Computed values

formula & symmetry & case & theory & remark & result \\
\hline
yttrium oxyorthogermanate & C2/c & copper-for-germanium substitution (Cu$_{\mathrm{Ge}}$), 1 in 4 & hybrid DFT (HSE06) & doubtful: it includes the strain energy of another functional's geometry & energy of substitution 7.22 eV \\
Cd$_{2}$K$_{2}$O$_{4}$Sr & C2/m & - & hybrid DFT (HSE06) & - & calculated largest energy gap near the Fermi level 2.732 eV; calculated energy gap between occupied and unoccupied states 2.732 eV \\
behoite (BeH$_{2}$O$_{2}$) & - & selenium-for-oxygen substitution (Se$_{\mathrm{O}}$) (site 2 of 2), 1 in 16 & HISS & doubtful: the cell isn't fully relaxed & calculated largest energy gap near the Fermi level 5.740 eV; calculated energy gap between occupied and unoccupied states 5.740 eV \\
Au$_{3}$NaTe$_{4}$Ti & P$\bar{4}$3m & selenium-for-tellurium substitution (Se$_{\mathrm{Te}}$), 1 in 16 & r²SCAN+D3(BJ)-ATM & - & energy of substitution -0.39 eV \\
Ba4SrZn5 & P4/mmm & (110) surface, 5.6 Å film & hybrid DFT (HSE06) & - & electronic DOS in a window of about ±0.2 eV centered on the Fermi energy 0.827 states/eV per atom \\
Sc3Ag2Ga4 & C2/m & (110) surface, 11.8 Å film & hybrid DFT (HSE06) & doubtful: it includes the strain energy of another functional's geometry & E$_{surf}$ 1.21 J/m^2 \\
CaCu2P2 & P4/nmm & - & MACE-MPA-0 (machine-learned potential) & - & mean atomic volume 16.1 Å^3/atom \\
AlAu$_{2}$Mg$_{3}$Y$_{3}$ & P$\bar{6}$2m & - & DFT (PBEsol) & - & electronic DOS in a window of about ±0.4 eV centered on the Fermi energy 0.646 states/eV per atom \\